Computed values

| formula | symmetry | case | theory | remark | result |
|---|---|---|---|---|---|
| Ga₃Ir₄V | C2/m | mercury at the gallium position (Hg_{Ga}) (next to 8 Ir and 4 V), 1-in-12 replacement | DFT-PBEsol | doubtful: it relaxed to a cell whose proportions differ from the given one's by over 8% | ΔE_sub 2.15 eV |
| ZrS3 | P21/m | Al substituting for S (site 2 of 3), 1 in 36 | rVV10 | - | ΔE_sub 0.90 eV |
| Hg₂MgS₃ | Cmc2₁ | (100) surface, t_film = 12.3 Å | hybrid DFT (HSE06) | - | mean nearest-neighbour (NN) spacing 2.460 Å; separation of the film's two opposite outermost atomic planes 10.38 Å; shortest interatomic contact 2.426 Å |
| Li₂FrAs | Pmmn | (010) surface, t_film = 17.6 Å | HISS | - | ionization potential (IP) 3.00 eV |
| VWZr₂C₄ | R3m | - | DFT (r2SCAN) | - | density of states N(E) averaged over approximately EF ± 0.2 eV 0.358 states/eV per atom |
| AlCuIrRu | P4mm | (110) surface, t_film = 8.1 Å | hybrid DFT (HSE06) | doubtful: it includes the strain energy of another functional's geometry | γ_surf 2.17 J/m² |
| NiScMg | P4/mmm | - | HSEsol | - | theoretical E_gap 0.00 eV |
| RhNb₃ | P4/mmm | neutral niobium monovacancy (V_{Nb}) (next to 8 Nb), Nb-rich limit, 32-atom supercell | hybrid DFT (HSE06) | doubtful: it includes the strain energy of another functional's geometry | E_f 2.64 eV |
| Al₄Pd₅Mg | P4/mmm | (110) surface, t_film = 4.3 Å | r2SCAN+D3(BJ) | - | γ_surf 1.71 J/m² |
| MgZn5Te6 | P3m1 | - | DFT (r2SCAN) | - | lattice parameter a 4.347 Å; unit-cell parameter c 21.56 Å |
| IrB₃ | P-6m2 | (11-20) surface, t_film = 4.4 Å | r2SCAN+D3(BJ)+SOC | - | γ_surf 2.48 J/m² |
| AgCuK₄Sb₂ | C2/m | - | hybrid DFT (HSE06) | - | volume per atom 34.0 Å3/atom |